hybrid DFT (HSE06) predicts that RbGaGeBrCl5 (space group P1) (remark: doubtful: it includes the strain energy of another functional's geometry) has a RbGaGeBr6–RbGaGeCl6 mixing energy (P312 endmembers as reference) of -3.039 meV atom⁻¹.
hybrid DFT (HSE06) gives RbGaGeBr2Cl4 (space group C2) (remark: doubtful: it includes the strain energy of another functional's geometry) a RbGaGeBr6–RbGaGeCl6 mixing energy (P312 endmembers as reference) of -0.185 meV atom⁻¹.